Calculated properties

Task: estimate the DFT (PBEsol) result for CsRbCa2P2 (#99).
Answer: bulk modulus 25 GPa

Q: What does DFT (PBEsol) give for ZrNbN2 (#174)?
A: The bulk modulus is 261 GPa.

Q: What does DFT (PBEsol) give for CoNiZnSn (#216)?
A: The bulk modulus is 161 GPa.

Q: What does DFT (PBEsol) give for ScAl2B6 (#191)?
A: The bulk modulus is 198 GPa.

Task: estimate the DFT (PBEsol) result for SrPdPt2O6 (#65).
Answer: bulk modulus 193 GPa

Q: What does PET-OMAD-S (machine-learned potential) give for Mg4HgSTe4 (#160)?
A: The bulk modulus is 39 GPa.

Task: estimate the HISS result for YAg5 (#216).
Answer: bulk modulus 82 GPa

Task: estimate the DFT (PBEsol) result for Ba2Rh2Si3Ge3 (#5).
Answer: bulk modulus 94 GPa

Q: What does PET-OMat-S (machine-learned potential) give for ZrNi2Cd3 (#191)?
A: The bulk modulus is 106 GPa.

Task: estimate the DFT (PBEsol) result for Ti2SbS (#160).
Answer: bulk modulus 124 GPa

Q: What does DFT (PBEsol) give for SrAgCuSi2 (I-4m2)?
A: The bulk modulus is 89 GPa.

Q: What does DFT (PBEsol) give for Rb2NaLiSe2 (#115)?
A: The bulk modulus is 23 GPa.

Task: estimate the PET-MAD-S 1.6 (machine-learned potential) result for TiNb3C2N2 (#139).
Answer: bulk modulus 261 GPa

Q: What does DFT (PBEsol) give for Ca3Pt4Zn (#139)?
A: The bulk modulus is 102 GPa.

Task: estimate the hybrid DFT (HSE06) result for Ca2IrInN (#123).
Answer: bulk modulus 79 GPa

Q: What does MACE-MPA-0 (machine-learned potential) give for SrRuCoAs2 (#119)?
A: The bulk modulus is 78 GPa.

Task: estimate the rVV10 result for AgGaP2Se2S4 (#1).
Answer: bulk modulus 32 GPa

Q: What does hybrid DFT (HSE06) give for Ba2RuRhPb2 (#115)?
A: The bulk modulus is 35 GPa.

Q: What does DFT (PBEsol) give for MgRuIrAl (#216)?
A: The bulk modulus is 190 GPa.

Q: What does DFT (r2SCAN) give for K4Pt2S2TeSe (#8)?
A: The bulk modulus is 33 GPa.

Task: estimate the PET-OMat-S (machine-learned potential) result for Y2ZnPd3 (R-3m).
Answer: bulk modulus 99 GPa

Q: What does PET-MAD-S 1.6 (machine-learned potential) give for Y4Zr4PbSb3 (I4mm)?
A: The bulk modulus is 69 GPa.

Q: What does DFT (PBEsol) give for B2 ScPt (#221)?
A: The bulk modulus is 153 GPa.

Q: What does DFT (PBEsol) give for Mg2Cd2STe3 (#8)?
A: The bulk modulus is 42 GPa.

Q: What does DFT (PBEsol) give for CuPdAs (F-43m)?
A: The bulk modulus is 134 GPa.

Q: What does MACE-MPA-0 (machine-learned potential) give for Ta2VIr3Rh3Zn3 (#44)?
A: The bulk modulus is 245 GPa.

Q: What does DFT (PBEsol) give for Ca2BiNbO6 (#12)?
A: The bulk modulus is 139 GPa.

Task: estimate the MACE-MPA-0 (machine-learned potential) result for NbNiSn (#216).
Answer: bulk modulus 168 GPa

Q: What does PET-OMat-S+D3(BJ) (machine-learned potential) give for In3Al2P3N2 (#160)?
A: The bulk modulus is 85 GPa.

Task: estimate the DFT (PBEsol) result for RbLi2OCl (#123).
Answer: bulk modulus 33 GPa

Task: estimate the DFT (PBEsol) result for LiScSeTe (#160).
Answer: bulk modulus 44 GPa

Q: What does MACE-MPA-0 (machine-learned potential) give for Nb4VC2N3 (#187)?
A: The bulk modulus is 356 GPa.